Within r2SCAN+rVV10, the (110) facet of CsTlGe2Te4 (space group P21/c, no. 14) is found to have a surface energy σ of 0.19 J/m².
Within r²SCAN, ZrNbAl6 (space group Fm-3m, no. 225) is found to have a magnetic moment per atom of 0.00 μ_B/atom.
Within r²SCAN, Ra2AuO4 (space group I4/mmm) is found to have an E_f of -1.71 eV/atom.
Na3LaB2S6 (space group P21/c) was studied in HSE06, where its atomic volume equals 23.0 Å³ per atom.
Li2In3Ge3 (space group P-6m2, no. 187) was studied in r²SCAN, where its magnetic moment per atom equals 0.00 μ_B/atom.
Within r²SCAN, Mn3Fe (space group Pmmm, no. 47) is found to have an incompressibility of 83 GPa.
ZnIn6As4Se4 (space group F-43m, no. 216) (bands: hse06, direction: fastest, kelvin: 300, field: 100, length: 50) was studied in ensemble Monte Carlo (on r2SCAN's valleys corrected by HSE06), where its maximum electron drift velocity equals 2.00 10⁷ cm/s, its field required for 90% of maximum electron velocity equals 7.4 kV/cm, its electric field at peak electron drift velocity equals 10 kV/cm, its relative decrease in electron velocity between the peak-velocity field and twice that field equals 30 %, its mean electron velocity over the first 50 nm of travel (E = 100 kV/cm) equals 4.69 10⁷ cm/s and its MC-simulated electron mobility μn along the applied field equals 3000 cm²/Vs.
Cd2Zn3InGa4As5S5 (space group Pmm2, no. 25) was studied in r²SCAN, where its incompressibility equals 69 GPa.
TaC (space group P63/mmc, no. 194) was studied in r2SCAN+rVV10, where its width of the hyperbolic energy window equals 0.00 eV, its chroma in the L*a*b* color space equals 16, its perceptual lightness L* equals 82, its a* equals -1, its b* equals 15 and its smallest principal value of ħω_p equals 3.13 eV.
TmCuMgS3 (space group R3m, no. 160) was studied in r2SCAN+rVV10, where its E_f equals -1.61 eV/atom.
CoRhAl6 (space group P-6m2, no. 187) was studied in r²SCAN, where its atomic volume equals 14.5 Å³ per atom.
YTaB4 (space group P6/mmm, no. 191) was studied in r²SCAN, where its computed E_gap equals 0.00 eV.
Ni2Co3O9 (space group P-1, no. 2) was studied in r²SCAN, where its atomic volume equals 8.7 Å³ per atom.
YSnGeSi6O (space group R-3m, no. 166) (temperature: 300) was studied in Boltzmann equation in PET-MAD, on a structure that the potential relaxed and DFT didn't, where its average lattice thermal conductivity at 300 K from the Boltzmann transport equation with a machine-learned potential equals 18.41 W/m·K, its phonon thermal conductivity in the direction of highest conductivity at 300 K from Boltzmann transport calculations with an ML potential equals 24.94 W/m·K, its κL along the lowest-κ direction at 300 K (MLIP, BTE) equals 5.36 W/m·K, its κph anisotropy ratio (max/min, 300 K, MLFF + BTE) equals 4.65, its mean phonon thermal conductivity κph at 300 K for isotopically pure material (Boltzmann transport, machine-learned force field) equals 19.79 W/m·K and its MLIP-BTE average phonon linewidth normalized by frequency at 300 K equals 0.76 %.
fergusonite LaNbO4 was studied in r²SCAN, where its r2SCAN phonon thermal conductivity in the a direction at 300 K from Boltzmann transport theory equals 2.82 W/m·K, its lattice thermal conductivity along the b axis at 300 K (BTE, r2SCAN) equals 2.23 W/m·K, its lattice thermal conductivity along [001] at 300 K obtained by solving the BTE with r2SCAN force constants equals 3.16 W/m·K, its phonon MFP at 50% of cumulative κL at 300 K from the Boltzmann transport equation with r2SCAN equals 4.8 nm, its direction-averaged phonon thermal conductivity of the isotopically pure crystal at 300 K from the Boltzmann transport equation with r2SCAN equals 2.74 W/m·K and its four-phonon contribution to the total scattering rate of heat-carrying phonons at 300 K (BTE, r2SCAN) equals 22.1 %.
Within HSE06, RbTaO3 (space group R-3, no. 148) (temperature: 300) is found to have a κL along the highest-κL direction (BTE, HSE06, 300 K) of 3.84 W/m·K, a HSE06-BTE average κ_lat at 300 K with no isotope scattering of 2.99 W/m·K, a HSE06-BTE ratio of four-phonon to total scattering for heat-conducting modes at T = 300 K of 9.0 %, a phonon MFP at 50% of cumulative κL at 300 K from the HSE06 Boltzmann transport equation of 19.0 nm, an aa component of the lattice thermal conductivity tensor at 300 K (phonon Boltzmann equation, DFT-HSE06) of 3.84 W/m·K and a lattice thermal conductivity along the b axis at 300 K from the Boltzmann transport equation with HSE06 of 3.84 W/m·K.
Ba3Ni2Ge2H3F (space group Imm2) was studied in r²SCAN, where its signed spin polarisation of the current (majority +, minority −) equals 0.00 %, its lowest Drude plasma frequency in any crystal direction equals 0.08 eV, its plasma frequency maximized over polarization directions equals 3.57 eV, its ρλ product equals 33.4 10⁻¹⁶ Ω m², its (ρλ)_min (best transport axis) equals 22.1 10⁻¹⁶ Ω m² and its Fermi velocity (RMS average) equals 5.57 10⁵ m/s.
Within r²SCAN, α-SrGeO3 is found to have an electron density-of-states effective mass of 0.45 m₀, a hole density-of-states effective mass of 6.28 m₀, a minimum energy separation to the next conduction band for states near the CBM of 1.26 eV, a minimum directional electron effective mass of 0.45 m₀, a largest principal value of the conduction-band effective mass tensor of 0.46 m₀ and an energy separation between the CBM and the opposite-spin conduction band edge of 0.00 eV.
Within r2SCAN+rVV10, Ba2PbBiO6 (space group R-3, no. 148) is found to have a transparency bandwidth above the lowest plasmon energy of 0.75 eV, a width of the hyperbolic energy window of 0.00 eV, a chroma in the L*a*b* color space of 16, a perceptual lightness L* of 36, an a* of -12 and a b* of -11.
Within r2SCAN+rVV10, BeSiN2 (space group P-42c, no. 112) is found to have a computed E_gap of 4.08 eV.
Within r2SCAN+rVV10, Ge2TeCl3 (space group P3m1, no. 156) is found to have a median-to-maximum ratio of the plasma frequencies along the three principal axes of 1, a solar-weighted absorptance of a planar surface of 77 %, a luminous transmittance in daylight (200 nm film) of 26 %, a negative of the ratio of the real to the imaginary part of the permittivity at 555 nm of 0.00, a power reflection coefficient at 555 nm of 21 % and a reflectivity difference ΔR between polarisations at λ = 555 nm of 2 points.
Bi3O3S (space group R-3) was studied in r²SCAN, where its incompressibility equals 30 GPa.
Y3Ta3OsIr4PtSb6 (space group P-62m, no. 189) was studied in r²SCAN, where its atomic volume equals 20.2 Å³ per atom.
Within r²SCAN, spinel MgCo2O4 (temperature: 300) is found to have a lattice thermal conductivity along [001] at 300 K obtained by solving the BTE with r2SCAN force constants of 64.22 W/m·K.